With ωB97X, we obtain for fluorite-type SiO2 (remark: doubtful: it includes the strain energy of another functional's geometry) an energy relative to the Pa-3 structure of 830.6 meV/atom.

With HISS, we obtain for CO2 (space group P42/mnm) (remark: doubtful: it includes the strain energy of another functional's geometry) an energy relative to the Pa-3 structure of 8.26 meV/atom.